Task: estimate the PBE0-D3(BJ)//ωB97X-D3(BJ) result for the gas-phase dissociation CoCp(CO)(NMe3) → CoCp(NMe3) + CO (remark: not checked against measurements; a ground state's spin is unsure).
Answer: bond dissociation energy at 0 K 1.33 eV

Q: What does B2GP-PLYP-D3(BJ)//ωB97X-D3(BJ) give for the gas-phase dissociation Ti(NCO)(NMe2)3 → Ti(NCO)(NMe2)2 + NMe2 (remark: not checked against measurements)?
A: The bond dissociation energy at 0 K is 3.65 eV.

Task: estimate the ωB97M-V//ωB97X-D3(BJ) result for the gas-phase dissociation MnCp(CO)(NCMe) → MnCp(NCMe) + CO (NCMe: acetonitrile) (remark: not checked against measurements; a ground state's spin is unsure).
Answer: bond dissociation energy at 0 K 0.16 eV

Q: What does r2SCAN-D4//ωB97X-D3(BJ) give for the gas-phase dissociation Hf(OMe)4(thf) → Hf(OMe)3(thf) + OCH3 (thf: tetrahydrofuran) (remark: not checked against measurements)?
A: The bond dissociation energy at 0 K is 4.85 eV.

Task: estimate the PBE0-D3(BJ)//ωB97X-D3(BJ) result for the gas-phase dissociation Ta(CH2SiMe3)Cl4 → TaCl4 + CH2SiMe3 (remark: not checked against measurements).
Answer: bond dissociation energy at 0 K 2.59 eV

Q: What does CCSD(T)//ωB97X-D3(BJ) give for cleavage of the Fe(CO)3–NH3 bond in gas-phase Fe(CO)3(NH3) (remark: not checked against measurements; some of this molecule's thresholds have a large triples correction; spin-contaminated)?
A: The bond dissociation energy at 0 K is 1.41 eV.

Task: estimate the B2GP-PLYP-D3(BJ)//ωB97X-D3(BJ) result for the gas-phase dissociation VCl3(NHtBu) → VCl3 + NHtBu (remark: not checked against measurements; spin-contaminated).
Answer: bond dissociation energy at 0 K 2.54 eV

Q: What does r2SCAN-D4//ωB97X-D3(BJ) give for the gas-phase dissociation Cr(CO)4(CNMe) → Cr(CO)3(CNMe) + CO (CNMe: methyl isocyanide) (remark: not checked against measurements)?
A: The bond dissociation energy at 0 K is 1.87 eV.

Q: What does CCSD(T)//ωB97X-D3(BJ) give for the gas-phase dissociation SbH2(NHtBu) → SbH(NHtBu) + H (remark: not checked against measurements)?
A: The bond dissociation energy at 0 K is 2.67 eV.